| Compound | Symmetry | Theory | Result |
|---|---|---|---|
| Zn2HgMgTe4 | Ama2 | r2SCAN | mean electron mass 0.10 electron masses |
| C6H12Se2 | P-1 | PET-MAD-S 1.6+D3(BJ) (machine-learned potential) | volume 10.4 Å³ per atom |